Computed values

Within GGA-PBE, GeO<sub>3</sub>Zn<sub>2</sub> [C2, No. 5] is found to have a hole effective mass m<sub>h</sub>* harmonically averaged over directions of 1.814 m_e.
CdP<sub>2</sub> (cadmium diphosphide) [I4<sub>1</sub>22, No. 98] (+4.5% shear strain between [110] and [001]) was studied in WC, where its hole effective mass m<sub>h</sub>* harmonically averaged over directions equals 0.546 m_e.
O<sub>4</sub>SiSn [C2, No. 5] was studied in optB88-vdW (remark: doubtful), where its hole effective mass m<sub>h</sub>* harmonically averaged over directions equals 7.090 m_e.
K<sub>3</sub>OS<sub>2</sub> [P3, No. 143] (-1.6% biaxial strain in the (0001) plane) was studied in GGA-PBE, where its hole effective mass m<sub>h</sub>* harmonically averaged over directions equals 3.661 m_e, its strain energy per atom equals 1.896 meV atom⁻¹ and its direction-averaged in-plane stress σ<sub>ip</sub> (positive for tension) equals -0.639 GPa.